DFT results

Task: estimate the DFT (PBEsol) result for CdSn2SSe2 (space group P3m1, #156).
Answer: frequency of the lowest Γ-point optical mode (negative values denote imaginary frequencies) 56.43 cm-1

Q: What does rev-vdW-DF2 give for PtGe3S2Se2 (space group Imm2)?
A: The theoretical E_gap is 0.00 eV.